With GFN1-xTB (tight binding), we obtain for bulk Janus 3R-MoSSe (-1% uniaxial strain parallel to [112̄0]) a directionally averaged hole effective mass (harmonic mean) of 1.159 m₀, an energy difference ΔE with respect to the unstrained lattice of 0.749 meV atom⁻¹ and a longitudinal stress in uniaxial tension (+) or compression (−) of -1.323 GPa.
With WC, we obtain for rhombohedral Sb (R3̄m, no. 166) (remark: doubtful) a density of electronic states g(E) within roughly 0.2 eV on either side of the Fermi level of 0.076 states/eV per atom.
Calculations on a 2D slab of Y₂C₂IBr (uniaxial strain of +3% in the sheet plane, transverse to the shortest primitive vector, no Poisson relaxation) with PBE yield a ⟨d_NN⟩ of 2.226 angstrom, an out-of-plane distance between the outermost atoms of 6.706 angstrom, a shortest Br nearest-neighbour distance of 2.907 angstrom and a distance from bromine to the furthest atom in its first coordination sphere of 3.141 angstrom.
Calculations on tetragonal La₂ScFeO₆ (P4/mmm, no. 123) with PBE yield a magnetization M of 0.24 Bohr magnetons per atom.
Calculations on monoclinic ordered Sn₀.₂₅Si₀.₇₅O₂ (C2/m, no. 12) (biaxially strained by +1% in the (100) plane, cell otherwise fixed) with r²SCAN yield a m_e* of 0.37 m₀.
Calculations on trigonal Zr₃MoSe₄Te₄ (P3m1, no. 156) (in the W₃MoSe₄Te₄ lattice) with PBE (remark: doubtful) yield a density of electronic states g(E) within roughly 0.4 eV on either side of the Fermi level of 0.587 states/eV per atom.
Calculations on full-Heusler CrCo₂Al with PBE yield a density of electronic states g(E) within roughly 0.2 eV on either side of the Fermi level of 0.910 states/eV per atom, an average electron speed at the Fermi level of 1.349 10⁵ m/s, a spin polarization P close to the Fermi level of 99.59 % and a maximum local spin moment of 1.444 μ_B.
Calculations on monoclinic IrNi₃Ge₂Si₂ (Pm, no. 6) with MS2 yield a density of electronic states g(E) within roughly 0.2 eV on either side of the Fermi level of 0.269 states/eV per atom.